DFT results

| formula | system | method | remark | electron barrier height for polarization directed away from the interface [eV] | φBn at the interface where P points from the film into the electrode [eV] | p-type Schottky barrier with polarisation pointing away from the interface [eV] | depth of the valence-band maximum below the electrode Fermi level (P toward the interface) [eV] |
|---|---|---|---|---|---|---|---|
| zero-bias MIM junction of FE Hf0.5Zr0.5O2(001) (Pca2_1) with W(110) on both sides | 8 cation planes thick, ordered alloy, bcc W strained to fit the film, abrupt single-domain model, polarization relative to cubic fluorite, Pt replacing the metal in the top electrode's first plane, P pointing toward the top interface | HSE06 band edges on the r2SCAN+rVV10 line-up | this method missed its lab check; an electrode reconstructed | 2.18 | 3.57 | 3.65 | 2.25 |